DFT-PBEsol run on FrMnBr2Cl in Cmcm (remark: not the ground state) finished: V/N = 31 A^3/atom
DFT-HSE06 run on HgCs2SiSe4 in I-42m, #121 finished: V/N = 33 A^3/atom